| Formula | Symmetry | Case | Theory | Result |
|---|---|---|---|---|
| AlCoTaTi | Pmmm | [001]–[100] shear strain: +1.12% | PET-OMat-S (machine-learned potential) | strain energy 0.297 meV per atom; τ 0.523 GPa |
| TiPbCSe | R3m | +1.5% (0001) biaxial strain | rev-vdW-DF2 | strain energy 2.300 meV per atom; mean biaxial stress (tension positive) 1.026 GPa |
| ordered Sn0.75Ge0.25O2 | I-42m | -1.2% (001) biaxial strain | rigid-ion Morse (force field) | strain energy 5.409 meV per atom; mean biaxial stress (tension positive) -6.533 GPa |
| Al2NP | P3m1 | +2% biaxial strain in the (11-20) plane | PBE | strain energy 7.652 meV per atom; mean biaxial stress (tension positive) 4.147 GPa |